formula & space group & case & functional & remark & result \\
\hline
Ta$_{3}$Nb$_{3}$C$_{2}$N$_{4}$ & Cm, monoclinic & neutral tantalum vacancy (next to 1 C and 5 N), 36-atom simulation cell & DFT-PBEsol & - & density of states within about 0.4 eV of the Fermi energy 0.331 states/eV per atom \\
WMoO$_{2}$S$_{2}$ & P-6m2, hexagonal & fluorine incorporated on the sulfur sublattice, 1 of 8 replaced & optB86b-vdW+U & doubtful: the average over energy may be far from the value at the Fermi level itself, and can even change the other way & density of states within about 0.4 eV of the Fermi energy 0.146 states/eV per atom \\
TiMo & Pm-3m & V substituting for Mo, 1 in 16 & DFT-PBEsol & - & density of states within about 0.4 eV of the Fermi energy 1.465 states/eV per atom; spin polarisation near the Fermi level 0.03 %; M$_{tot}$ per cell 0.881 μB; largest on-site spin moment 0.592 μB \\
6R-TaS2 & R3m & Br substituting for S (site 4 of 4), 1 in 16 & rVV10 & - & density of states within about 0.4 eV of the Fermi energy 0.448 states/eV per atom \\
RuIrO$_{4}$ & Cmmm, orthorhombic & - & DFT-r2SCAN & - & density of states within about 0.4 eV of the Fermi energy 0.457 states/eV per atom \\
ScNiSi & Pnma, orthorhombic & hafnium incorporated on the scandium sublattice, doped with 25% hafnium & DFT-PBE & - & density of states within about 0.4 eV of the Fermi energy 0.556 states/eV per atom \\
ordered W$_{0.5}$Mo$_{0.5}$C & P-3m1, trigonal & - & DFT-PBE & - & density of states within about 0.4 eV of the Fermi energy 0.324 states/eV per atom \\
WGeSi & Cm, monoclinic & - & DFT-r2SCAN & - & density of states within about 0.4 eV of the Fermi energy 0.152 states/eV per atom \\